Calculated properties

## rutile GeO2 (#136), Ta interstitial, under the most favourable growth conditions for the dopant, Δμ_Ta = -4 eV relative to the elemental phase
r2SCAN with HSE06 band edges results
remark: a lower state may be missing; an unsure finite-size correction; not checked against measurements
formation energy at the VBM for charge state +5: -4.65 eV
formation energy at the VBM for charge state +4: -2.32 eV
formation energy at the VBM for charge state +3: -0.64 eV
defect formation energy with EF halfway between the VBM and CBM: 4.74 eV

## monoclinic HfO2 (#14), Co replacing Hf, dopant-favourable growth limit, (Δμ_Co, Δμ_Hf) = (-1.77, -9.21) eV with respect to the elements
r2SCAN with HSE06 band edges results
remark: not checked against measurements
formation energy at the VBM for charge state +1: 2.06 eV
formation energy at the VBM for charge state 0: 2.84 eV
formation energy at the VBM for charge state -1: 4.13 eV
formation energy at the VBM for charge state -2: 6.51 eV
formation energy at the VBM for charge state -3: 11.87 eV
defect formation energy with EF halfway between the VBM and CBM: 0.82 eV

## HfZrO4 (P21), interstitial H, an ordered alloy, in the growth that favours it most, with chemical potentials relative to the elements of -0.71 eV for H
r2SCAN with HSE06 band edges results
remark: a lower state may be missing; not checked against measurements
formation energy at the VBM for charge state +1: -1.90 eV
formation energy at the VBM for charge state -1: 5.92 eV
defect formation energy with EF halfway between the VBM and CBM: 0.96 eV

## tetragonal ZrO2, Ti interstitial, under the most favourable growth conditions for the dopant, Δμ_Ti = -0.32 eV relative to the elemental phase
r2SCAN with HSE06 band edges results
remark: a lower state may be missing; not checked against measurements
formation energy at the VBM for charge state +3: -9.23 eV
formation energy at the VBM for charge state +2: -5.92 eV
formation energy at the VBM for charge state +1: -1.88 eV
formation energy at the VBM for charge state 0: 2.34 eV

## GaN, Cl replacing N, dopant-favourable growth limit, (Δμ_Cl, Δμ_N) = (-1.82, -1.3) eV with respect to the elements
r2SCAN with HSE06 band edges results
remark: not converged with the cell's size; not checked against measurements
formation energy at the VBM for charge state +2: -1.33 eV
defect formation energy with EF halfway between the VBM and CBM: 1.88 eV

## alpha-Ga2O3 (#167), Fe interstitial, under the most favourable growth conditions for the dopant, Δμ_Fe = 0 eV relative to the elemental phase
r2SCAN with HSE06 band edges results
remark: a lower state may be missing; not checked against measurements
formation energy at the VBM for charge state +2: -3.67 eV
formation energy at the VBM for charge state +1: 0.62 eV

## anosovite-type Ta3N5, Na replacing Ta, Wyckoff 4c, coordination shell 6 × N, avg. distance 2.08 Å, μ − μ(element) = -0.72 eV for Na and -1.68 eV for Ta
r2SCAN with HSE06 band edges results
remark: not checked against measurements
formation energy at the VBM for charge state 0: 5.96 eV
formation energy at the VBM for charge state -2: 9.00 eV
formation energy at the VBM for charge state -4: 10.44 eV
defect formation energy with EF halfway between the VBM and CBM: 5.90 eV

## alpha-quartz SiO2 (#154), N interstitial, using elemental reference phases for the atomic chemical potentials
HSE06 hybrid DFT results
remark: a lower state may be missing; not checked against measurements
formation energy at the VBM for charge state -1: 9.43 eV
formation energy at the VBM for charge state -3: 22.00 eV

## tetragonal BaTiO3 (P4mm), W on Ti's site, in the growth that favours it most, with chemical potentials relative to the elements of 0 eV for W and -3.43 eV for Ti
r2SCAN with HSE06 band edges + a polaron self-interaction correction results
remark: the perfect host is probably unstable at 0 K; not checked against measurements
formation energy at the VBM for charge state +1: -2.73 eV

## AlN, Pd interstitial, under the most favourable growth conditions for the dopant, Δμ_Pd = -0.13 eV relative to the elemental phase
r2SCAN with HSE06 band edges results
remark: a lower state may be missing; an unsure finite-size correction; not checked against measurements
formation energy at the VBM for charge state +4: 3.16 eV
formation energy at the VBM for charge state +3: 3.23 eV
formation energy at the VBM for charge state +2: 3.69 eV

## 2H-WS2 (P63/mmc), interstitial Na, in the growth that favours it most, with chemical potentials relative to the elements of -1.22 eV for Na
r2SCAN+rVV10 with HSE06 band edges results
remark: a lower state may be missing; not checked against measurements
formation energy at the VBM for charge state +1: 0.21 eV
defect formation energy with EF halfway between the VBM and CBM: 1.00 eV

## alpha-Al2O3, N interstitial, under the most favourable growth conditions for the dopant, Δμ_N = -1.03 eV relative to the elemental phase
r2SCAN with HSE06 band edges results
remark: a lower state may be missing; not checked against measurements
formation energy at the VBM for charge state +2: 3.72 eV
formation energy at the VBM for charge state +1: 5.89 eV
formation energy at the VBM for charge state 0: 8.32 eV
formation energy at the VBM for charge state -1: 12.27 eV
defect formation energy with EF halfway between the VBM and CBM: 8.22 eV

## cassiterite (SnO2), Sr replacing Sn, dopant-favourable growth limit, (Δμ_Sr, Δμ_Sn) = (-5.67, -3.41) eV with respect to the elements
r2SCAN with HSE06 band edges results
remark: not checked against measurements
formation energy at the VBM for charge state 0: 6.72 eV
formation energy at the VBM for charge state -2: 8.49 eV

## diamond cubic Si (Fd-3m), interstitial Cr, in the growth that favours it most, with chemical potentials relative to the elements of -0.79 eV for Cr
r2SCAN with HSE06 band edges results
remark: a lower state may be missing; the defect may not keep this charge in a larger cell
formation energy at the VBM for charge state +2: 2.16 eV

## Pb2ZrTiO6 (R3m), C on O's site, on the 9b site with 1 Zr + 1 Ti + 1 Pb neighbours at a mean 2.19 Å, with the pure elements as reservoirs
HSE06 hybrid DFT results
remark: not checked against measurements
formation energy at the VBM for charge state +4: -2.29 eV
formation energy at the VBM for charge state -2: 11.68 eV

## bixbyite In2O3 (#206), Ni interstitial, under the most favourable growth conditions for the dopant, Δμ_Ni = 0 eV relative to the elemental phase
r2SCAN with HSE06 band edges results
remark: a lower state may be missing; an unsure finite-size correction; not checked against measurements
formation energy at the VBM for charge state +4: -3.18 eV
formation energy at the VBM for charge state +3: -3.00 eV

## A-type La2O3, N interstitial, under the most favourable growth conditions for the dopant, Δμ_N = -1.03 eV relative to the elemental phase
r2SCAN with HSE06 band edges results
remark: a lower state may be missing; the guest may have taken a host atom's site; not checked against measurements
formation energy at the VBM for charge state -3: 13.38 eV

## GaAs, C replacing Ga, dopant-favourable growth limit, (Δμ_C, Δμ_Ga) = (0, -0.9) eV with respect to the elements
r2SCAN with HSE06 band edges results
remark: the defect may not keep this charge in a larger cell; not checked against measurements
formation energy at the VBM for charge state -2: 7.23 eV

## cubic SrTiO3, Li replacing Sr, dopant-favourable growth limit, (Δμ_Li, Δμ_Sr) = (-3.05, -6.09) eV with respect to the elements
r2SCAN with HSE06 band edges results
remark: not checked against measurements
formation energy at the VBM for charge state +1: 1.67 eV
formation energy at the VBM for charge state -1: 2.78 eV
defect formation energy with EF halfway between the VBM and CBM: 1.11 eV

## beta-Si3N4, P replacing Si, dopant-favourable growth limit, (Δμ_P, Δμ_Si) = (0, -1.6) eV with respect to the elements
r2SCAN with HSE06 band edges results
remark: not checked against measurements
formation energy at the VBM for charge state +1: -1.47 eV
formation energy at the VBM for charge state 0: 3.27 eV
formation energy at the VBM for charge state -1: 6.63 eV
formation energy at the VBM for charge state -2: 11.88 eV
defect formation energy with EF halfway between the VBM and CBM: 1.41 eV

## sinoite (Si2ON2), B replacing N, using elemental reference phases for the atomic chemical potentials
HSE06 hybrid DFT results
remark: not checked against measurements
formation energy at the VBM for charge state -2: 13.69 eV

## InAl7N8 (Cm), C on N's site, an ordered alloy, on the 2a site with 4 Al neighbours at a mean 1.92 Å, with chemical potentials relative to the elements of 0 eV for C and -0.2 eV for N
r2SCAN with HSE06 band edges results
remark: an unsure finite-size correction; not checked against measurements
formation energy at the VBM for charge state +4: 3.32 eV

## 4H-SiC, Hf replacing Si, Wyckoff site 2a, coordination number 4 with C ligands, mean distance 1.88 Å, optimal growth conditions for this dopant, elemental-referenced chemical potentials -1.65 eV (Hf) and -0.07 eV (Si)
r2SCAN with HSE06 band edges results
remark: not checked against measurements
formation energy at the VBM for charge state 0: 3.12 eV
defect formation energy with EF halfway between the VBM and CBM: 3.12 eV

## hafnon (HfSiO4), La replacing Si, using elemental reference phases for the atomic chemical potentials
HSE06 hybrid DFT results
remark: a hybrid suits this metal reservoir poorly; not checked against measurements
formation energy at the VBM for charge state -1: 8.24 eV

## orthorhombic GeAsSe (#52), Si replacing Se, dopant-favourable growth limit, (Δμ_Si, Δμ_Se) = (-0.51, -0.5) eV with respect to the elements
r2SCAN+rVV10 with HSE06 band edges results
remark: not checked against measurements
formation energy at the VBM for charge state +2: 1.37 eV
formation energy at the VBM for charge state +1: 2.08 eV
formation energy at the VBM for charge state 0: 2.40 eV
formation energy at the VBM for charge state -1: 3.99 eV
formation energy at the VBM for charge state -2: 5.67 eV
defect formation energy with EF halfway between the VBM and CBM: 2.40 eV

## anatase TiO2 (I41/amd), Ta on Ti's site, in the growth that favours it most, with chemical potentials relative to the elements of -1.01 eV for Ta and -2.02 eV for Ti
r2SCAN with HSE06 band edges results
remark: not checked against measurements
formation energy at the VBM for charge state +1: -3.79 eV
defect formation energy with EF halfway between the VBM and CBM: -1.97 eV

## monoclinic As2Te3, Na replacing As, 4i lattice site bonded to 3 Te, mean bond length 2.66 Å, best-case growth environment, elemental-referenced chemical potentials of -1.83 eV (Na) and 0 eV (As)
r2SCAN+rVV10 with HSE06 band edges results
remark: a lower state may be missing; not checked against measurements
formation energy at the VBM for charge state 0: 1.03 eV
formation energy at the VBM for charge state -2: 1.45 eV
defect formation energy with EF halfway between the VBM and CBM: 0.69 eV

## B4C (Cm), interstitial As, with the pure elements as reservoirs
HSE06 hybrid DFT results
remark: a lower state may be missing; the guest may have taken a host atom's site; not checked against measurements
formation energy at the VBM for charge state +3: 6.06 eV
formation energy at the VBM for charge state +1: 6.54 eV

## cubic In4AsP3 (#215), Ge replacing P, ordered phase of the alloy, optimal growth conditions for incorporation, chemical potentials of 0 eV (Ge) and -0.7 eV (P) relative to their elemental references
r2SCAN+rVV10 with HSE06 band edges results
remark: not checked against measurements
formation energy at the VBM for charge state -1: 1.34 eV
defect formation energy with EF halfway between the VBM and CBM: 0.77 eV

## Ge, substitutional Cr, dopant-favourable growth limit, (Δμ_Cr, Δμ_Ge) = (-0.02, 0) eV with respect to the elements
r2SCAN with HSE06 band edges results
remark: an unsure finite-size correction; not checked against measurements
formation energy at the VBM for charge state 0: 1.85 eV
formation energy at the VBM for charge state -1: 2.20 eV
formation energy at the VBM for charge state -2: 3.03 eV
defect formation energy with EF halfway between the VBM and CBM: 1.82 eV

## zinc blende AlP (#216), W replacing Al, dopant-favourable growth limit, (Δμ_W, Δμ_Al) = (-0.43, -1.08) eV with respect to the elements
r2SCAN with HSE06 band edges results
remark: not checked against measurements
formation energy at the VBM for charge state +2: 1.35 eV
formation energy at the VBM for charge state +1: 1.52 eV
formation energy at the VBM for charge state 0: 3.30 eV
formation energy at the VBM for charge state -1: 5.51 eV
formation energy at the VBM for charge state -2: 8.51 eV
defect formation energy with EF halfway between the VBM and CBM: 2.66 eV

## CaF2 (Fm-3m), S on F's site, with the pure elements as reservoirs
HSE06 hybrid DFT results
remark: an unsure finite-size correction; not checked against measurements
formation energy at the VBM for charge state +5: -4.15 eV